Formula, System, Functional, Remark, Distance from Cl to the nearest surface Ru atom [angstrom], Length of the longest bond from chlorine to surface ruthenium [angstrom], z coordinate relative to the highest non-hydrogen atom of the slab without adsorbate [angstrom]
uncovered (0001) face of ruthenium, "Cl atom (bonded to 3 Ru of the surface; one of 2 alike) of reacted SOCl2 (split into OS (on Ru) and 2 × Cl (on Ru)), coverage 0.99 per nm²", r²SCAN+rVV10, other products may be lower, 2.47, 2.48, 1.9